Calculated properties

crystal & space group & system & functional & V/N [Å³/atom] \\
\hline
YScTa2O8 & P2 & (001) in-plane biaxial strain of +1% & DFT (LDA) & 11.3 \\